Crystal	Symmetry	Functional	Remark	Mixing enthalpy with respect to C2/m Sb₂SSeTe and C2/m Bi₂SSeTe [meV atom⁻¹]
monoclinic BiSb₃S₂Se₂Te₂	Cm	OFR2	doubtful: it includes the strain energy of another functional's geometry	-1.903